## orthorhombic TiCd₃ (Pmmn, #59)
MACE-MPA-0 (machine-learned potential) results
energy of formation: 0.10 eV per atom

## orthorhombic ordered Ge₀.₄Si₀.₆ (Imma, #74)
MACE-MPA-0 (machine-learned potential) results
energy of formation: 0.02 eV per atom

## tetragonal BaSr₂MgAs₂O (I4mm, #107)
r2SCAN results
energy of formation: -1.60 eV per atom

## orthorhombic BaScAlO₄ (Imma, #74)
r2SCAN results
energy of formation: -3.19 eV per atom

## cubic Ca₆Y₂O (Fm3̄m, #225)
r2SCAN results
energy of formation: -0.48 eV per atom

## Zr2TiVS8 (P-3m1)
rev-vdW-DF2 results
energy of formation: -1.42 eV per atom

## HfRhCoGa (F-43m)
rMS-RPBEl results
remark: doubtful: it includes the strain energy of another functional's geometry
energy of formation: -0.75 eV per atom

## C7H6N4O (P-1)
MS-PBEl results
remark: doubtful: it includes the strain energy of another functional's geometry
energy of formation: 0.11 eV per atom

## hexagonal NiAuPd₃Al (P6̄m2, #187)
RPA@r2SCAN results
remark: doubtful: it includes the strain energy of another functional's geometry
energy of formation: -0.27 eV per atom

## tetragonal Ba₂Fe₂OSe₂H₂ (I4/mmm, #139)
OFR2 results
remark: doubtful: it includes the strain energy of another functional's geometry
energy of formation: -0.99 eV per atom

## orthorhombic Cs₂K₂HfS₄ (C222, #21)
PBEsol results
energy of formation: -1.32 eV per atom

## trigonal Ca₂PbCl₆ (P3̄1c, #163)
r2SCAN+D3(BJ) results
energy of formation: -2.29 eV per atom

## beta-Y2Si2O7 (C2/m)
MS1 results
energy of formation: -3.38 eV per atom

## rhombohedral Cr₂SnC (R3m, #160)
rMS-RPBEl results
energy of formation: 0.12 eV per atom

## Rb3AlF6 (I4/mmm)
LDA results
remark: doubtful: it includes the strain energy of another functional's geometry
energy of formation: -3.27 eV per atom

## monoclinic Ti₂CdBr₄ (C2/m, #12)
PBEsol results
energy of formation: -1.03 eV per atom

## tetragonal ordered LaAs₀.₈P₀.₂ (I4/mmm, #139)
AM05 results
remark: doubtful: it includes the strain energy of another functional's geometry
energy of formation: -1.54 eV per atom

## monoclinic Ag₂ZnSnSe₃Te (Cm, #8)
LDA results
energy of formation: -0.17 eV per atom

## SrPdP2O6 (R3)
rSCAN results
energy of formation: -2.07 eV per atom

## W5MoNi2 (P-4m2)
PBEsol results
energy of formation: 0.10 eV per atom

## hexagonal TiNb₂AlC₂ (P6₃/mmc, #194)
PET-OMAD-S (machine-learned potential) results
energy of formation: -0.72 eV per atom

## monoclinic WMo₂IrO₈ (P2/m, #10)
LDA results
remark: doubtful: it includes the strain energy of another functional's geometry
energy of formation: -2.03 eV per atom

## Y2Ni4In3 (P-3m1)
AM05 results
remark: doubtful: it includes the strain energy of another functional's geometry
energy of formation: -0.34 eV per atom

## CsICl6 (R-3)
r2SCAN results
energy of formation: -0.81 eV per atom

## orthorhombic In₂NiFeF₇ (Imm2, #44)
PBE+U results
energy of formation: -2.31 eV per atom

## tetragonal CaPt₂Al (P4/mmm, #123)
PBEsol results
energy of formation: -0.90 eV per atom

## Mn5FeAu2N2 (I4/mmm)
PET-OMat-S (machine-learned potential) results
energy of formation: -0.26 eV per atom

## orthorhombic AgAu₂Sn (Cmc2₁, #36)
rev-vdW-DF2 results
remark: doubtful: it includes the strain energy of another functional's geometry
energy of formation: -0.03 eV per atom

## tetragonal V₃Pt₅ (P4/mmm, #123)
r2SCAN results
energy of formation: -0.59 eV per atom

## tetragonal Zr₂Pd₂InP (I4̄2d, #122)
PET-OMAD-S (machine-learned potential) results
energy of formation: -0.71 eV per atom

## CdGeTeO6 (P312)
r2SCAN results
energy of formation: -1.49 eV per atom

## PtCo2CuAl4 (R-3m)
BLYP results
remark: doubtful: it includes the strain energy of another functional's geometry
energy of formation: -0.54 eV per atom